tin(IV) oxide (SnO₂) (P2₁/c)
functional: HSE06
computed band gap: 2.02 eV
lab value: SnO2 (P42/mnm): band gap 3.6 eV (0 K)

K2MnS2 (Ibam)
functional: r2SCAN0
computed band gap: 3.98 eV

CoFe intermetallic (C2/m), (001)-plane biaxial strain: +3%, cell clamped out of plane
functional: PBEsol
computed band gap: 0.00 eV
lab value: unstrained CoFe (phase not stated): band gap 0 eV (metallic, no gap)

AgMg₂O₆I (R3), ordering with R3 symmetry, 62% of pairs unlike
functional: PBEsol
computed band gap: 0.00 eV

ordered Ge₀.₈Si₀.₂C (Cm), uniaxial [010] strain of +1.5%
functional: GFN1-xTB (tight binding)
computed band gap: 0.00 eV

Zr₃GeAs (Cmcm)
functional: HSE06
computed band gap: 0.00 eV

Sn3TiSSe7 (Cm)
functional: r2SCAN+SOC
remark: doubtful: the gap is so narrow that the bands may be crossed or inverted
computed band gap: 0.05 eV

Ba₂HgAs₂ (barium mercury arsenide) (Cmc2₁), -2.4% (001) biaxial strain
functional: GW (G₀W₀@r2SCAN)
computed band gap: 0.54 eV

silver tetrathioarsenate (Ag₃AsS₄) (I4̄2m)
functional: r²SCAN
computed band gap: 0.78 eV

FrKAgAuTe2 (P3m1)
functional: r²SCAN
computed band gap: 0.00 eV

SrZn2O3 (Immm)
functional: HSE06
computed band gap: 2.98 eV

Rb2BaZn2S4 (P-1)
functional: PBEsol
remark: doubtful: it relaxed to a cell whose proportions differ from the given one's by over 8%
computed band gap: 1.95 eV

OsSe₂Br₁₂ (C2/m)
functional: HSE06
computed band gap: 1.24 eV

MoRu₅ intermetallic (Cmmm)
functional: HSE06
computed band gap: 0.00 eV

CdPb₄S₃Se₂ (I4/mmm), uniaxial [001] strain of -1.2%
functional: evGW0@r2SCAN
computed band gap: 1.02 eV

ordered Sn₀.₅Si₁.₅O₃ (R3)
functional: HSE06
computed band gap: 2.58 eV

ZrPdAuTl intermetallic (F4̄3m)
functional: LAK
computed band gap: 0.00 eV

Ca₃Au₂Zn₂Sb₄ (calcium gold zinc antimonide) (P3̄m1), (0001)-plane biaxial strain: +2.4%, cell clamped out of plane
functional: HSE06
computed band gap: 0.00 eV

WSI₄ (P1̄)
functional: HSE06+D3(BJ)
computed band gap: 1.18 eV

TaPd intermetallic (P4/nmm), uniaxial [100] strain of -1%
functional: PBEsol
computed band gap: 0.00 eV

Ta4SeS11 (Pm), +1% biaxial strain in the (010) plane
functional: r2SCAN+D3(BJ)
remark: doubtful: the gap is so narrow that the bands may be crossed or inverted
computed band gap: 0.05 eV

C₇H₅IO₂ (P2₁), pressure: 4.5 GPa
functional: vdW-DF
computed band gap: 1.71 eV

MgZr₂Pt₉ intermetallic (P4/mmm), +2% (110) biaxial strain
functional: HSE06
computed band gap: 0.00 eV

IrAsTe (Pmn2₁)
functional: WC
computed band gap: 0.00 eV

Hf3Al (Pm-3n), on the lattice of Nb3Al
functional: PBEsol
computed band gap: 0.00 eV

RuRhCo intermetallic (Pmm2)
functional: PBEsol
computed band gap: 0.00 eV

C₁₄H₁₄B₂N₂O₁₂Pt (P1̄), pressure: 6 GPa
functional: DSH
computed band gap: 4.41 eV

ruthenium tetraoxide (RuO₄) (C2/c), +1.5% uniaxial deformation along [100], cell otherwise fixed
functional: HSE06+D3(BJ)
computed band gap: 3.52 eV

lead ferrotantalate (Pb₂FeTaO₆) (Pmm2), uniaxial [001] strain of +2%
functional: HSE06
remark: not the ground state
computed band gap: 2.35 eV

C15Bi2O15W3 (P-1), at 1.5 GPa
functional: HSE06
computed band gap: 2.63 eV

ScInGa₂O₆ (scandium indium gallium oxide) (Imm2)
functional: HSE06
computed band gap: 4.08 eV

S2As2O9 (P21/c), at 1 GPa
functional: HSE06+D3(BJ)
computed band gap: 6.03 eV